Calculated properties

| formula | space group | system | method | remark | result |
|---|---|---|---|---|---|
| polar Pca2₁ phase of ZrO2 with 6.25 cat.% Ba and compensating vacancies on 3.12% of O sites | - | in-plane cell vectors of the polar phase's (111) plane scaled by -2% biaxial strain, own orientation of lowest energy, one special quasi-random Zr30Ba2O62 cell | r2SCAN+rVV10 | - | average volume per cation 33.76 Å3; mean in-plane stress (tensile positive) -7.5 GPa |
| bare wurtzite ZnO(10-10) | - | surface Zn atom (bonded to H and 3 O; level with the adsorbate-free surface's top heavy atom) beside reacted Si2H6 (split into H4Si2 (on O and Zn) and 2 × H (on Zn)), coverage 0.75 per nm² | PBEsol ΔSCF on r2SCAN+rVV10 geometries | its lab check passed, but had no case like this; other products may be lower | XPS chemical shift of Zn 2p3/2 from the substrate component 0.37 eV |
| interstitial C near the interface of SiO2 on 4H-SiC(11-20) | - | 0.7 Å into the amorphous SiO2 from interface 2, bonded to 1 C + 1 O at charge +2, bonded to 1 O + 2 Si at charge -2 | DFT-HSE06 | one site in one model; includes a wider rearrangement of the stack; this method missed its lab check | 0/-1 CTL referenced to the VBM of amorphous SiO2 5.23 eV; conduction band minimum of amorphous SiO2 minus the (0/-1) charge transition level 2.24 eV |
| amorphous CaMgSi2O6 | - | reaction Ca-O + H2 → Ca-H + H-O of one molecule with one Ca-O bond, at one 2.45 Å bond picked for a low product, with the attacked Ca bonded to 5 O, and the leaving O to 1 Si, 1 Mg and 1 Ca at angles of 98° and 137° to the bond, in the product | r2SCAN+rVV10 | a learned potential made the glass; other bonds change too | net Bader charge of the calcium atom under attack 1.62 e; q_Bader(leaving O) -1.53 e; net Bader charge on the reacting molecule's attacking H -0.74 e; net Bader charge on the transferring H 0.68 e |
| (101)-oriented α-cristobalite SiO2 with a single-silanol surface concentration of 4.9 × 10¹⁴ cm⁻² | - | C atom (in CHO2Ru; bonded to H and 2 O) of the adsorbed product of the step O-Ru(C5H5)* + HCOOH → O-Ru(O2CH)* + CpH (earlier: RuCp2 binds at O-H and loses Cp as CpH), surface coverage 0.61 nm⁻² | PBEsol ΔSCF on r2SCAN+rVV10 geometries | not checked against measurements; the product may have lower forms; less sure, as electrons probably drifted into a level that the hole pulls down | C 1s BE relative to that of C coordinated to H and 2 O in HCOOH vapor -1.90 eV |
| ZnInGaO4 | R3m | Mg-on-Zn substitution (Mg_Zn), ordered structure, neutral defects at 1 × 10²⁰ cm⁻³, 300 K, RTA | PBEsol (partly with r2SCAN force constants) + T-matrix and Boltzmann transport | the same calculation in r2SCAN missed its lab check; the real, disordered material conducts heat much less well | phonon mean free path Λ corresponding to a normalized cumulative thermal conductivity of 50% 190 nm |
| nonpolar o-phase (Pbcn) Hf0.5Zr0.5O2 (001) film with 4 layers of metal ions and vacuum on both sides | - | clean slab, Hf and Zr on alternating planes, indexed to a 5.0 × 5.7 × 5.2 Å bulk cell | LDA on r2SCAN+rVV10 geometries | not checked against measurements; it may have no barrier to the lower form; only metastable | E_surf (mean of both faces) 1.79 J/m²; energy measured from that of the bulk P21/c monoclinic structure 981.0 meV per cation; abs. face-to-face vacuum-level offset 0.00 eV |
| amorphous mixed oxide of indium, gallium and zinc in the atomic proportions 10:1:1 | - | O atom (bonded to 3 In; 3.03 Å from the defect) at an O vacancy holding one H (charge +1; as H on metal; the missing O was bonded to 4 In; nearest metals In at 2.0 Å, In at 2.5 Å, In at 2.6 Å, In at 3.4 Å and In at 4.2 Å) | LAK on r2SCAN geometries | such values missed their lab check; a learned potential made the glass | NQCC C_Q for ¹⁷O 3.21 MHz |
| antipolar Pbca phase of Hf0.25Zr0.75O2 with Mg substituted on 6.25% of the cation sites and 3.12% of the O sites vacant for charge compensation | - | zero stress, one Zr23Hf7Mg2O62 special quasirandom structure (SQS) | r2SCAN+rVV10 | - | effective CN of O 3.4; average first-shell bond length of O 2.137 Å |
| amorphous Ga-Zn-O with Ga:Zn = 1:1 | - | Zn atom (bonded to 5 O; 3.96 Å from the defect) at an O vacancy holding one H (charge -1; as H on metal; the missing O was bonded to 1 Ga and 3 Zn; nearest metals Zn at 1.7 Å, Ga at 1.7 Å, Zn at 1.8 Å, Zn at 2.1 Å and Zn at 3.7 Å) | DFT-r2SCAN | not checked against measurements; a learned potential made the glass; it may ionize in a larger cell; metals trap two of the electrons; without the cell's charged background, about 0.2 eV higher per unit of positive charge; with the core hole its sign may differ | initial-state ΔBE(Zn 1s) vs. the Zn mean in the defect-free film -0.28 eV; Zn 1s binding energy shift without final-state effects, relative to the same atom in the absence of the defect -0.05 eV |
| [Cr(C3H3O4)(H2O)4]²⁺(aq) ⇌ [Cr(C3H2O4)(H2O)4]⁺(aq) + H⁺(aq) | - | ligand, in any protonation state: malonate | ωB97M-V/SMD//B3LYP-D4 with 12 explicit outer waters | this method missed its lab check; the method's mean absolute error on like measurements is 1.6 log units | −log Ka at 25 °C -1.4; standard reaction free energy ΔG° at 25 °C -8.2 kJ mol⁻¹ |
| near-interface V_Ga for SiO2 on polar-face GaN | - | in GaN, 3.9 Å from interface 2 (GaN (000-1), N face, against SiO2), 4 N neighbours | DFT-HSE06 | one site in one model | net magnetic moment (spin only) in charge state 0 3 μ_B; nearest N–N spacing across the vacancy for q = 0 3.41 Å; peak single-atom spin from Hirshfeld population analysis, on N, in the 0 charge state 0.73 μ_B |
| fragmentation of surface-bound CH2C(CH2)NCHC into surface-bound CH2C(CH2)N and CHC on silicon-terminated NiSi2(111) with 15.6 predeposited silicon atoms per square nanometer | - | periodic surface cell of 1.15 square nanometres | rev-vdW-DF2 | this method missed its lab check on clean surfaces' barriers; the barrier may be too high, as the path starts above the reactants' lowest state; the surface itself rearranges | change in transition-state energy from the clean surface, with both energies relative to the gas 0.45 eV |
| sapphire (Al2O3) | - | Cu in an interstitial position (Cu_i), total magnetization (μB): 1 for q = 0, 0 for q = -1, metastable minimum for q = 0 | DFT-r2SCAN | one charge is never the lowest (negative U); such values missed their lab check | E(q = 0, Req of q = -1) − E(q = 0, Req of q = 0) 2.25 eV |
| Al4Sb3As | P-43m | C-on-As substitution (C_As), ordered compound, μi set to the pure elements | rev-vdW-DF2 with HSE06 band edges | not checked against measurements | formation energy with the Fermi level at midgap 1.88 eV; thermodynamically stable charge state at EF = E_VBM + Eg/2 -1 e |
| amorphous In-Zn-O with In:Zn = 5:1 | - | In atom (bonded to 5 O at 2.08 to 2.24 Å), pristine, quenched model 5 | LAK on r2SCAN geometries | such values missed their lab check, which had only other elements; a learned potential made the glass | ¹¹⁵In quadrupole coupling C_Q (eQV_zz/h) 197 MHz |
| Mn diffusion in the Σ9 symmetric tilt grain boundary of fcc Cu with (114) boundary plane and [1-10] tilt axis | - | - | RPBE | the same calculation in r2SCAN missed its lab check | energy penalty for substitutional occupancy by Mn relative to its most stable state there 0.00 eV; energy difference between the substitutional Mn–vacancy pair on Cu sites and the most stable state of Mn there 0.74 eV; energy of the Mn interstitial/interstitialcy relative to the lowest-energy Mn configuration there 1.55 eV |
| gas-phase dissociation GeF(hmds)⁻ → GeF⁻ + hmds | - | hmds: bis(trimethylsilyl)amido | ωB97M-V//ωB97X-D3(BJ) | not checked against measurements | energy of dissociation at 0 K 3.78 eV |
| the reaction NH2* → NH* + H* on Al-terminated Ni2Al3(10-11) | - | - | rev-vdW-DF2 | not checked against measurements | reaction energy with each species adsorbed separately -0.05 eV |
| AlN | - | H-Zr pair (H_i–Zr_Al), charge +1, spin 1/2, about Cs symmetry, nucleus: N with 4 Al at 1.90 to 1.92 Å and 1 H at 2.04 Å, 2.04 Å from the atom with the most spin, mean of 2 alike | r2SCAN on HSE06 geometries | this charge is never the stable one | ¹⁴N nuclear quadrupole coupling constant 0.40 MHz; net spin within the atom's Voronoi cell 0.086 electrons |
| amorphous In-Ga oxide (In:Ga = 1:5) | - | O atom (bonded to 3 Ga; 2.79 Å from the defect) at an O vacancy (charge 0; the missing O was bonded to 3 Ga; nearest metals Ga at 1.7 Å, Ga at 2.2 Å, Ga at 2.2 Å, Ga at 3.4 Å and Ga at 3.5 Å) | DFT-r2SCAN | not checked against measurements; a learned potential made the glass; includes a lasting rearrangement of the glass; with the core hole its sign may differ | initial-state ΔBE(O 1s) vs. the O mean in the defect-free film 0.19 eV; O 1s binding energy shift without final-state effects, relative to the same atom in the absence of the defect 0.41 eV |
| Pb adatom on Au(100) | - | - | transition-state theory on PBEsol with r2SCAN+rVV10's prefactor | the same calculation in r2SCAN+rVV10 missed its lab check on barriers | per-path rate constant for hopping in the lowest-barrier direction at 25 °C 28 s⁻¹; per-path rate constant for hopping in the lowest-barrier direction at 100 °C 4000 s⁻¹; per-path rate constant for hopping in the lowest-barrier direction at 250 °C 1.1e+06 s⁻¹; per-path rate constant for hopping in the lowest-barrier direction at 400 °C 2.6e+07 s⁻¹ |
| polar orthorhombic (Pca21) ZrO2 with S on 1.56% of the anion sites | - | stress-free, Zr32O63S cell | DFT-HSE06 | not checked against measurements | mean high-frequency relative permittivity 4.79 |
| thermal ALD of CuAl2 on Al-terminated θ-CuAl2(001) from Cu(hfac)(cod), then AlH3(N(CH3)3) | - | doses: 10 Pa for 2 s then 100 Pa for 10 s, with 5 s purges, cod: 1,5-cyclooctadiene, hfac: hexafluoroacetylacetonate | a mean-field microkinetic model on r2SCAN+rVV10//rev-vdW-DF2 (worse than guessing on published processes) | this model missed its lab check; the precursor already loosens a ligand as it lands; the model has no sink for the precursor's carbon, so any that stays limits growth; some by-products' volatility is assumed; saturation is unsure, as dense layers rebuild the surface; the cycles deposit an excess of the co-reactant's metal, with solid Al2O3 favoured; the co-reactant alone keeps depositing its own metal | net Al GPC at 100 °C 200 atoms/nm²; net Cu GPC at 100 °C 0.00 atoms/nm²; net Al GPC at 200 °C 100000 atoms/nm²; net Cu GPC at 200 °C 0.00 atoms/nm² |
| tin interstitial in amorphous LaAlO3 | - | charge q = +1, EF − E_VBM = Eg/2, mean of the per-cell minimum-energy sites | r2SCAN+rVV10 on r2SCAN geometries | not checked against measurements; a learned potential made the glass | solution energy referenced to bulk Sn 1.34 eV; solution energy (atomic Sn reference) -2.04 eV |
| GaAlAs2 in the P-4m2 structure with 1.56% substitution of As by Si (3.4×10²⁰ cm⁻³) | - | ordered alloy, periodic dopants in charge state q = 0, undoped lattice parameters from r2SCAN, w/o SOC | LAK on r2SCAN geometries | not checked against measurements | number of mobile holes per impurity atom 1 |
| amorphous-phase LaAlO3 | - | reaction Al-O + CH3OH → Al-OCH3 + H-O of one molecule with one Al-O bond, at one 1.72 Å bond of the attacked AlO4 unit, selected for low transition-state energy, the leaving O bound to 1 Al and 2 La at 103° and 143° from the bond | PBE0-D3(BJ) on r2SCAN+rVV10 geometries | barely checked against measurements; a learned potential made the glass; other bonds change too; probably about 0.2 eV too low, to judge by coupled cluster on molecules; the search is unsure in glasses with a metal; includes the molecule's move from another atom, where it may react more easily; the attacked bond doesn't fully break; a higher saddle may lie on the way | reaction barrier measured from the molecule's most stable state beside the bond 0.55 eV |
| clean InP(110) surface | - | F atom (in F3S, which has no bond to the surface; bonded to S; F-S 1.53 Å) of reacted SF6 (split into F3S (with no bond to the surface), 2 × F (on In) and F (on P)), surface coverage 0.68 nm⁻² | HSE06 ΔSCF on r2SCAN+rVV10 geometries | not checked against measurements; other products may be lower; less sure, as electrons probably drifted into a level that the hole pulls down; a charge-transfer final state, so the main line may lie higher | F 1s binding energy shift relative to F bonded to S in gas-phase SF6 -1.47 eV |
| H at an interstitial site in amorphous In-Al-Zn oxide (In:Al:Zn = 3:1:2 at. ratio) | - | 154-atom supercell, sample 5 | HISS | a learned potential made the glass; the activation energy is too high, to judge by measurements on In-Ga-Zn oxides | activation energy for long-range migration out of the deepest trap site, charge +1 1.34 eV |
| Sb_n (n = 2) on O-precovered Ru(0001) (¼ ML O in hcp hollows, 2×2 periodicity) | - | most stable of the structures adsorbed flat | r2SCAN+rVV10 | the slab's magnetism may be an artefact | shortest Sb-Sb internuclear distance in the cluster 3.11 Å; shortest distance to a surface Ru atom 2.62 Å; cluster charge by Bader (QTAIM) partitioning 0.67 e; μ_spin(cluster), Hirshfeld 0.0 μ_B; adhesion energy of the cluster to the support, without cluster relaxation energy (positive = attractive) 6.31 eV |
| amorphous Si3N4 with surface concentrations [F] = 4.3 nm⁻² and [NH] = 4.3 nm⁻² | - | etch step (*N)2(*NH)SiF + HF(g) → (*N)(*NH)SiF2 + *NH (HF breaking the Si-N back bond (to *N)), 1.16 nm² slab cell, reaction at the Si with starting bonds of 1.59 Å to F and 1.69, 1.80 and 1.84 Å to N, of which the 1.80 Å one is cleaved | RPBE//r2SCAN+rVV10 | r2SCAN+rVV10 missed its lab check on barriers; its edge-sharing tetrahedra may be unusually reactive; one patch of a glass that a learned potential made; one site of one small amorphous model; the surface is metastable, as it has a lower form | Ea (from the adsorbed state) 1.36 eV; transition state energy ETS referenced to the free reactants 1.11 eV |
| bare (001) surface of C54-TiSi2 | - | Mo atom (bonded to O and 4 Cl, and to 2 Si and Ti of the surface) of intact adsorbed MoOCl4, surface coverage 0.64 nm⁻² | r2SCAN+rVV10 | the thin slab distorts; the surface is metastable, as it has a lower form; partly dissociated, with a bond stretched by over 18%; at best metastable, as a reacted form is lower | Mo-O bond distance 1.97 Å; smallest bonded Mo–Cl distance 2.36 Å; maximum Mo–Cl bond length 2.67 Å; shortest Mo–Si_surf bond distance 2.50 Å; largest Mo(adsorbate)–Si(surface) bond distance 2.51 Å; interatomic distance of the Mo-Ti bond (adsorbate to substrate) 3.15 Å |